When RuCo₄Mn₅ [No. 123] is calculated with r²SCAN, the plasma frequency is 3.76 eV, the √⟨v_F²⟩ is 3.11 ×10⁵ m/s, the ρλ is 12.6 ×10⁻¹⁶ Ω m², the lowest free-carrier plasma energy is 3.33 eV, the maximum plasma energy ħω_p is 3.95 eV and the ρ_0λ along the best axis is 11.2 ×10⁻¹⁶ Ω m².

We ran r²SCAN+rVV10 on CuLaI [No. 164] and found that its plasma frequency is 2.08 eV, its √⟨v_F²⟩ is 3.13 ×10⁵ m/s, its ρλ is 38.9 ×10⁻¹⁶ Ω m², its lowest free-carrier plasma energy is 0.30 eV, its maximum plasma energy ħω_p is 2.54 eV and its ρ_0λ along the best axis is 26.2 ×10⁻¹⁶ Ω m².